[rev-vdW-DF2] dissociation of adsorbed Al(CH3)2Cl2 into adsorbed Al(CH3)Cl2 and CH3 on the Al-terminated RuAl(100) surface (remark: this method puts whole depositions too far uphill): reaction energy with each species adsorbed separately = -0.18 eV